Computed values

r2SCAN gives a (100)-oriented ordered Mg0.8Zn0.2O surface (space group C2/m) (4.3 Å thick) a mean distance to the closest neighbouring atom of 1.856 angstrom, a film thickness measured between the outermost atomic centers of 3.316 angstrom and a smallest interatomic separation of 1.803 angstrom. PBEsol predicts that a (10-10)-oriented In3AlGa2P3As3 surface (space group P31m) (18.5 Å thick) (remark: doubtful: it includes the strain energy of another functional's geometry) has a surface energy per unit area of 0.45 J/m². PET-OMAD-S (machine-learned potential) predicts that SnGeSeTe (space group R3m) has a formation energy from the elements of -0.26 eV/atom. LAK gives the (010) surface of In2Ga3P2As3 (space group Imm2) (4.1 Å film) a calculated lowest direct band-gap energy E_dir of 1.565 eV. PBEsol predicts that HfTa2C3 (space group P-3m1) has a lattice constant a of 3.178 angstrom, a c-axis length of 7.777 angstrom, a theoretical density of 14.08 g/cm^3, a mean distance to the closest neighbouring atom of 2.238 angstrom and a smallest interatomic separation of 2.227 angstrom. HSE06@PBE predicts that the (10-10) surface of wurtzite GaN (space group P63mc) (5.5 Å film) has a calculated Eg of 3.12 eV. In the lab, bulk GaN (wurtzite, P63mc) shows a band gap of 3.44 eV (300 K). PET-MAD-S 1.6 (machine-learned potential) predicts that a neutral tantalum vacancy (V_Ta) in TaAs2 (space group C2/m) (in the arsenic-rich limit, using a cell of 36 atoms) has a defect formation enthalpy ΔHf of 2.29 eV. r2SCAN+D4 gives MgCdZnTe3 (space group P3m1) a calculated largest eigenvalue gap in the neighborhood of the Fermi level of 1.546 eV and a calculated HOMO-LUMO gap of 1.546 eV. r2SCAN gives a (11-20)-oriented Al2CS surface (space group R3m) (10.4 Å thick) an E_vac − E_CBM of 3.59 eV. PBE gives ScInGaN3 (space group P3m1) a conduction-band effective mass of 0.37 m₀. SevenNet-l3i5 (machine-learned potential) predicts that MgCd2Zn3O6 (space group Cm) has a formation energy from the elements of -1.46 eV/atom. rev-vdW-DF2 predicts that nitrogen on the sulfur site (N_S) in ZrPtSSe3 (space group P3m1) (1 of 4 replaced) has a lattice constant a of 3.675 angstrom, a c-axis length of 11.13 angstrom, a ⟨d⟩ from the doped site to its 3 NNs of 2.169 angstrom and an atomic volume change ΔΩ/Ω0 of -2.347 %. r2SCAN gives neutral interstitial oxygen (O_i) in ordered Mg0.5Zn0.5O (space group R3m) (supercell size: 28 atoms) a calculated largest eigenvalue gap in the neighborhood of the Fermi level of 2.393 eV and a calculated HOMO-LUMO gap of 2.393 eV. Measurements on Mg0.5Zn0.5O (alloy) find a band gap of 4.5 eV (film). r2SCAN+D3(BJ) gives Ge substituting for N in Al3NP2 (space group P3m1) (1 in 4) a M_tot per cell of 1 μB and a largest on-site spin moment of 0.253 μB. LDA predicts that an isolated sheet of ordered In0.5Ga0.5Se (space group P-3m1) (thickness of 2 layers) has an ionization energy of 5.69 eV. LDA predicts that a neutral Mg vacancy (next to 2 As and 10 Mg) in Mg6SnAs (space group Amm2) (32-atom cell, from the pure elements) has a defect formation enthalpy ΔHf of 0.25 eV.